DFT results

| Compound | Case | Theory | Magnetization M [μB/atom] |
|---|---|---|---|
| zeta-dimanganese nitride | uniaxial strain ∥ [001]: +2.4% | DFT (LDA) | 1.1 |